First-principles data

Formula  Symmetry  System  Theory  Remark  Result
BaCaIrGa  R3m, rhombohedral  -  SOGGA  -  mean density of states in a window of roughly ±0.2 eV centred on EF 0.787 states/eV per atom; avg. Fermi velocity vF 2.654 10⁵ m/s
rhombohedral BiAlO3  R3c, rhombohedral  Sb(Al), 1 out of 8  DFT-r2SCAN  -  substitution energy 7.85 eV
SrCa4Mg  -  slab cut parallel to the (110) plane, with a thickness of about 8 Å, orientation given in the ordered crystal's own axes  rMS-RPBEl  -  mean density of states in a window of roughly ±0.2 eV centred on EF 1.028 states/eV per atom
Sc3TiN4  Cmmm, orthorhombic  H(N) (next to 5 Sc and 1 Ti), 1 out of 16  DFT-PBEsol  -  mean density of states in a window of roughly ±0.4 eV centred on EF 0.233 states/eV per atom
B2 IrAl  Pm-3m  -  SCAN  doubtful  mean density of states in a window of roughly ±0.4 eV centred on EF 0.307 states/eV per atom
rock salt vanadium(III) nitride  -  -  AM05  -  mean density of states in a window of roughly ±0.4 eV centred on EF 0.823 states/eV per atom
MgCu3S2Te2  C2, monoclinic  -  SevenNet-0 (machine-learned potential)  -  cell volume per atom 22.2 Å^3/atom
Rb2NaAs (10-10) surface  P6_3/mmc, hexagonal  9.3 Å thick layer  HSEsol  -  calculated energy gap 0.27 eV
Cu3IrIn8  Pm-3m  -  DFT-HSE06  -  bulk modulus B0 71 GPa
V3Ni  Pm-3n, cubic  Cd(Ni), 1 out of 8  DFT (LDA)  -  mean density of states in a window of roughly ±0.4 eV centred on EF 1.370 states/eV per atom
CaPtH4 (100) surface  Immm, orthorhombic  11.6 Å thick layer  HISS  -  calculated smallest direct gap 2.669 eV
La3Ir2PtSn3 (10-10) surface  P-62m, hexagonal  13.0 Å thick layer  DFT-HSE06  -  calculated energy gap 0.00 eV
CaPtGa6  P4/mmm, tetragonal  -  HISS  -  mean density of states in a window of roughly ±0.4 eV centred on EF 0.233 states/eV per atom
diiron silicide (11-20) surface  P-3m1, trigonal  5.8 Å thick layer  DFT-PBEsol  -  mean nearest-neighbor separation 2.345 Å; geometric slab thickness excluding atomic radii 4.115 Å; smallest interatomic separation 2.315 Å
Nb3Se2  I4/mmm, tetragonal  ultrathin sheet, N = 3 layers  DFT (LDA)  doubtful  cleaving energy 0.21 J m⁻²
magnesium telluride  R-3m, rhombohedral  Cd(Mg), 1 out of 14  PET-OMat-S+D3(BJ) (machine-learned potential)  -  substitution energy 0.93 eV
VMn2Al5  I4/mmm, tetragonal  -  SevenNet-0 (machine-learned potential)  doubtful: it relaxed to a cell whose proportions differ from the given one's by over 8%  ΔEf -0.26 eV/atom
WNi7  P-6m2, hexagonal  -  DFT-r2SCAN  -  mean density of states in a window of roughly ±0.4 eV centred on EF 1.194 states/eV per atom
Ca2CdI6  P-31m, trigonal  V(I)^×, 27-atom supercell, elemental reference states  HSE06+D3(BJ)  doubtful: it includes the strain energy of another functional's geometry  energy of formation 3.95 eV
Sc4Al3N7  Cm, monoclinic  V(Sc)^× (site 2 of 4), 42-atom simulation cell  DFT-HSE06  doubtful: the moment doesn't fit the electron count, so bands are partly filled on this k-mesh  calculated max. energy gap near EF 1.076 eV; calculated energy separation between the highest filled and lowest empty states 0.000 eV; total spin magnetic moment of the cell 0.750 μB; maximum local spin moment 0.620 μB
LaLuO2Te  I4mm  -  r²SCAN+rVV10  -  cell volume per atom 19.9 Å^3/atom
TiNbSi (10-10) surface  P-62m, hexagonal  17.6 Å thick layer  DFT-r2SCAN  -  mean nearest-neighbor separation 2.573 Å; geometric slab thickness excluding atomic radii 16.16 Å; smallest interatomic separation 2.483 Å
Sr2TiO3F2  P4/nmm  -  r²SCAN+D3(BJ)  -  electron band mass 0.89 m_e
CaPd4Au8  C2/m, monoclinic  V(Au)^× (10-fold site), 26-atom simulation cell  HSEsol  -  mean density of states in a window of roughly ±0.4 eV centred on EF 0.244 states/eV per atom
yttrium(III) fluoride (0001) surface  P-3c1, trigonal  3.5 Å thick layer  r²SCAN+SOC  -  surface energy 0.59 J m⁻²
Hg2Al3GaSe4  Cm  -  DFT (LDA)  -  cell volume per atom 25.4 Å^3/atom
Heusler MnPd2Sn (110) surface  -  6.7 Å thick layer  DFT-HSE06  -  workfunction 4.49 eV
Ga5AlPSb5  P1, triclinic  -  DFT-r2SCAN  -  lattice parameter along the a axis 4.265 Å; unit-cell parameter b 7.405 Å; unit-cell edge length c 11.26 Å
Sr4Au3Bi  I4/mmm, tetragonal  Bi(Sr)^×, 32-atom supercell, elemental reference states  PET-OMat-S (machine-learned potential)  -  energy of formation 1.26 eV
Pb5Sn2Se2Te5  Cm, monoclinic  -  DD-r²SCANH  doubtful: the cell may not be fully relaxed  calculated max. energy gap near EF 0.749 eV; calculated energy separation between the highest filled and lowest empty states 0.749 eV
Hg2ZnCd3S2Se4  P1  -  DFT-HSE06  -  ΘD (elastic) 196.1 K
Zr6SiSb2 (10-10) surface  P-62m, hexagonal  19.5 Å thick layer  optPBE-vdW  -  workfunction 3.95 eV